First-principles data

Within PBEsol, MgYCu₂ in P6₃/mmc (at p = 10 GPa) is found to have a V/N of 16 Å3/atom.

AuNiF6 in P3 was studied in r2SCAN+rVV10, where its electronic DOS in a window of about ±0.4 eV centered on the Fermi energy equals 0.294 states/eV per atom, its electron spin polarization in an energy window around E_F equals -21.51 %, its largest local magnetic moment (spin contribution) equals 1.685 μB and its energy relative to the R3̄ ordering equals 6.976 meV per atom.